| crystal | space group | method | result |
|---|---|---|---|
| Fe2PtCu | No. 139 | r2SCAN meta-GGA | avg. Bader charge (Fe) 0.54 e; avg. Bader charge (Pt) -1.09 e; avg. Bader charge (Cu) 0.01 e |
| chalcopyrite CdSiSb2 | - | r2SCAN+rVV10 | avg. Bader charge (Cd) 0.33 e; avg. Bader charge (Si) 0.21 e; avg. Bader charge (Sb) -0.27 e |
| BaSr2MgSi2O8 | P-3m1 | r2SCAN meta-GGA | avg. Bader charge (Ba) 1.62 e; avg. Bader charge (Sr) 1.62 e; avg. Bader charge (Mg) 1.77 e; avg. Bader charge (Si) 3.29 e; avg. Bader charge (O) -1.65 e |
| Sc6P5Cl | No. 12 | r2SCAN meta-GGA | avg. Bader charge (Sc) 1.68 e; avg. Bader charge (P) -1.83 e; avg. Bader charge (Cl) -0.91 e |
| RbK2GaI4 | P2/m | r2SCAN+rVV10 | avg. Bader charge (Rb) 0.81 e; avg. Bader charge (K) 0.83 e; avg. Bader charge (Ga) 0.59 e; avg. Bader charge (I) -0.76 e |
| CaZn(AsO4)(OH) | P212121 | r2SCAN meta-GGA | avg. Bader charge (Ca) 1.66 e; avg. Bader charge (Zn) 1.40 e; avg. Bader charge (H) 0.63 e; avg. Bader charge (As) 2.79 e; avg. Bader charge (O) -1.30 e |
| Cs2RbCr2Cl7 | No. 139 | r2SCAN+U+rVV10 | avg. Bader charge (Cs) 0.86 e; avg. Bader charge (Rb) 0.88 e; avg. Bader charge (Cr) 1.38 e; avg. Bader charge (Cl) -0.77 e |
| Mg3CdPo4 | No. 215 | r2SCAN+rVV10 | avg. Bader charge (Mg) 1.56 e; avg. Bader charge (Cd) 0.52 e; avg. Bader charge (Po) -1.30 e |